The reaction SiMe3(NMe2) → SiMe3* + NMe2* (dissociative adsorption) on unpassivated Cu(100) surface (1.01 nm² simulation cell) was studied in r²SCAN+rVV10, where its TS bond length of the Si–N bond that is cleaved equals 2.33 Å and its lower-bound estimate of the transition structure's imaginary frequency equals 194 cm⁻¹.
vacancy-compensated Ca-doped Pca2₁ Hf0.5Zr0.5O2, Ca on 3.12% of cation sites and vacancies on 1.56% of O sites (+1% biaxially strained (111) film, disorder represented by a single Zr16Hf15CaO63 SQS, concerted polarization flip, polar and spacer layers exchanging roles) was studied in HSE06 on r²SCAN+rVV10 geometries, where its calculated band gap (at the transition state) equals 5.5 eV.